r2SCAN predicts that Li2Na2O4Sn (C2/m, no. 12) (remark: doubtful) has an orientationally averaged effective hole mass (harmonic average) of 1.784 m₀. PBEsol gives I4LiRb2Tl (P2/m, no. 10) an orientationally averaged effective hole mass (harmonic average) of 0.909 m₀, a Hill shear modulus of 6.50 GPa, a Young's modulus (Voigt–Reuss–Hill average) of 17.00 GPa, a Voigt-Reuss-Hill Poisson ratio ν_VRH of 0.308 and a polycrystalline longitudinal elastic wave velocity vl of 2.274 km s⁻¹. optB86b-vdW gives CaCl2O4Sb2Sr (Amm2, no. 38) an orientationally averaged effective hole mass (harmonic average) of 2.467 m₀. r2SCAN+rVV10+SOC predicts that CsI5STaTl (Imm2, no. 44) has an orientationally averaged effective hole mass (harmonic average) of 0.777 m₀. r2SCAN predicts that CsF6GeLi (P312, no. 149) (remark: doubtful) has an orientationally averaged effective hole mass (harmonic average) of 3.500 m₀. PBEsol predicts that HgZn7S7Se (P3m1) (remark: doubtful: the gap is so narrow that the bands may be inverted) has an orientationally averaged effective hole mass (harmonic average) of 0.268 m₀. OFR2 gives AlAuO2 (Pna2_1, no. 33) an orientationally averaged effective hole mass (harmonic average) of 0.850 m₀. r2SCAN predicts that AgN2NaO6 (R-3, no. 148) (remark: doubtful) has an orientationally averaged effective hole mass (harmonic average) of 5.222 m₀. r2SCAN predicts that BaISe (Immm, no. 71) (remark: doubtful) has an orientationally averaged effective hole mass (harmonic average) of 2.458 m₀. TASK gives AgCsS (P4/nmm, no. 129) (remark: doubtful) an orientationally averaged effective hole mass (harmonic average) of 1.049 m₀. AM05+U gives CdS3Zn2 (I-4m2, no. 119) (+0.75% (001) biaxial strain) an orientationally averaged effective hole mass (harmonic average) of 0.385 m₀. mBEEF predicts that BaCaSe4Sr2 (P2/m, no. 10) has an orientationally averaged effective hole mass (harmonic average) of 0.539 m₀.